AuScSe$_{2}$ (space group P3m1) / revPBE (remark: doubtful: the gap is so narrow that the bands may be crossed or inverted) / calculated minimum direct band gap 0.059 eV
ordered PbS$_{0.25}$Se$_{0.25}$Te$_{0.5}$ (space group R3m), ε$_{biax}$ = +3% in the (0001) plane, all other strains zero / rVV10 / calculated minimum direct band gap 0.489 eV